H interstitial in amorphous In-Ga-Zn-O (In:Ga:Zn = 1:1:4), simulation cell of 156 atoms, sample ID 1 by DFT-r2SCAN (remark: a learned potential made the glass; not checked against measurements; the RPA puts such levels lower in energy) -> (+1/-1) CTL below the CBM (minimum-energy site for each charge, hydridic H only at -1) -1.02 eV
F_O defect in a-In-Ga-Zn-O with a cation ratio of In:Ga:Zn = 2:1:3, site: O, original neighbors: In 2.10 Å, In 2.10 Å, Zn 2.17 Å, In 2.26 Å by HISS (remark: a learned potential made the glass; not checked against measurements; one site in one model) -> E_CBM - E(+/−) -1.07 eV
N on O's site in amorphous Ga-Zn oxide (Ga:Zn = 1:1), at an O site originally bonded to Ga at 1.79 Å, Zn at 1.90 Å, Zn at 1.95 Å by HISS (remark: a learned potential made the glass; not checked against measurements, and a related check on crystals missed; a single hole may be bound too weakly; one site in one model; includes a lasting rearrangement of the glass) -> E_CBM - E(+/0) 1.92 eV, E(+/0) - E_VBM 1.84 eV
N on O's site in amorphous Ga-Zn oxide (Ga:Zn = 2:1), at an O site originally bonded to Ga at 1.86 Å, Ga at 1.92 Å, Ga at 2.02 Å by DFT-HSE06 (remark: a learned potential made the glass; not checked against measurements, and a related check on crystals missed; a single hole may be bound too weakly; one site in one model; includes a lasting rearrangement of the glass) -> E_CBM - E(+/0) 1.57 eV, E(+/0) - E_VBM 1.17 eV
interstitial O in amorphous In-Zn oxide (In:Zn = 5:1), at a site where it rests at charge 0 as a peroxide ion, with O bonded to In at 2.31 Å, In at 2.36 Å, In at 2.42 Å, and O bonded to Zn at 2.06 Å, In at 2.20 Å, In at 2.39 Å by DFT-HSE06 (remark: a learned potential made the glass; not checked against measurements, and a related check on crystals missed; a single hole may be bound too weakly; one site in one model; a lower form of another sort isn't counted) -> E_CBM - E(0/−) -0.34 eV, E_CBM - E(−/2−) 0.95 eV, E(0/−) - E_VBM 2.37 eV, E(−/2−) - E_VBM 1.08 eV
interstitial H in amorphous Ga-Zn oxide (Ga:Zn = 1:5), 150-atom sample no. 3 by DFT-HSE06 (remark: a learned potential made the glass; not checked against measurements; the RPA puts such levels lower in energy) -> (+1/-1) CTL below the CBM (minimum-energy site for each charge, hydridic H only at -1) -0.54 eV, CTL (+1/-1) depth from the CBM, most stable site at each charge -0.43 eV
an interstitial O2 molecule in amorphous In-Ga-Zn oxide (In:Ga:Zn = 4:2:3), at a site beside a void where it rests at charge 0 as a triplet O2 molecule, with O bonded to no metal, and O bonded to In at 2.59 Å by HSE06 (relaxed in HSE06) (remark: a learned potential made the glass; not checked against measurements, and a related check on crystals missed; one site in one model) -> E_CBM - E(0/2−) 0.65 eV
interstitial H in amorphous In-Ga-Zn oxide (In:Ga:Zn = 3:1:1), mean over samples by HISS (remark: a learned potential made the glass; not checked against measurements) -> (+1/-1) CTL below the CBM (minimum-energy site for each charge, hydridic H only at -1) -0.79 eV
N occupying the oxygen site in a-In₂O₃, In–O bond distances of 2.09, 2.14 and 2.17 Å at this oxygen site before the defect is introduced by HSE06 (relaxed in HSE06) (remark: a learned potential made the glass; not checked against measurements, and a related check on crystals missed; one site in one model) -> E_CBM - E(+/0) -0.21 eV, E(+/0) - E_VBM 2.28 eV
tungsten on the nitrogen site in freestanding monolayer h-BN by rev-vdW-DF2 (remark: the conduction band edge is a weakly bound state; such values missed their lab check) -> E_CBM - E(+/0) 4.19 eV, E_CBM - E(0/−) 1.35 eV
interstitial O₂ in low-density a-InGaZnO₄ (5.53 g/cm³), next to a void, where at charge 0 it settles as molecular O₂ in the triplet state, one O lacking metal bonds and the other forming a 2.38 Å bond to Zn by HISS (remark: a learned potential made the glass; not checked against measurements, and a related check on crystals missed; one site in one model) -> E_CBM - E(0/2−) 0.77 eV, E_CBM - E(0/−) 1.00 eV, E_CBM - E(−/2−) 0.54 eV
chlorine substituting for oxygen in amorphous indium gallium oxide with In:Ga = 1:1, O site, original bond lengths 2.02 Å (Ga) and 2.09, 2.17, 2.33 Å (In) by DFT-HSE06 (remark: a learned potential made the glass; not checked against measurements; one site in one model; the ion has left its site, so it's more like an interstitial near a neutral vacancy) -> E_CBM - E(+/−) -0.12 eV